Simulation summary

## near-interfacial V_O defect with one S atom added, a-SiO$_{2}$ on a-InGaZnO$_{4}$, model #2, in the amorphous InGaZnO$_{4}$, 6.6 Å away from interface 1
HSE results
remark: one site in one model; not checked against measurements
E$_{b}$(S) at constant q = +1 (vs. free S atom, E$_{b}$ > 0 means bound): 3.94 eV
E$_{b}$(S) at constant q = 0 (vs. free S atom, E$_{b}$ > 0 means bound): 5.18 eV
E$_{b}$(S) at E$_{F}$ = E$_{C}$ of a-InGaZnO$_{4}$ (vs. free S atom, E$_{b}$ > 0 means bound): 5.18 eV